Simulation summary

Compound  Case  Theory  Remark  Result
Mo(110)-(2×1)-O (θ = 1/2, 3-fold hollow sites)  I atom (bonded to Hf, and to 2 Mo of the surface) of intact adsorbed HfI4, surface coverage 0.89 nm⁻²  r2SCAN+rVV10  -  bond length I-Hf 3.02 Å; shortest bond length I-Mo (to the surface) 2.91 Å; longest bond length I-Mo (to the surface) 3.24 Å; height above the adsorbate-free surface's top heavy atom 1.6 Å
amorphous Si3N4 with 4.3 NH2 and 4.3 NH per nm²  I atom (bonded to Hf; one of 4 alike) of intact adsorbed HfI4, coverage 0.86 per nm²  r2SCAN+rVV10  one small patch, and a learned potential made the glass; the surface is metastable, as it has a lower form; at best metastable, as a reacted form is lower  bond length I-Hf 2.86 Å; height above the adsorbate-free surface's top heavy atom 0.9 Å
bare TiN (100) substrate  I atom (bonded to Hf, and to Ti of the surface; one of 4 alike) of intact adsorbed HfI4, surface coverage 0.86 nm⁻²  r2SCAN+rVV10  -  bond length I-Hf 2.83 Å; bond length I-Ti (to the surface) 2.98 Å; height above the adsorbate-free surface's top heavy atom 2.9 Å
(101) face of alpha-cristobalite SiO2 carrying 4.9 hydroxyls per square nanometre as single silanols  I atom (in HHfI2S; bonded to Hf; one of 2 alike) of the adsorbed product of the step O-HfI3* + H2S → O-HfI2(SH)* + HI (earlier: HfI4 binds at O-H and loses I as HI), surface coverage 0.61 nm⁻²  r2SCAN+rVV10  the product may have lower forms  bond length I-Hf 2.71 Å; height above the adsorbate-free surface's top heavy atom 2.9 Å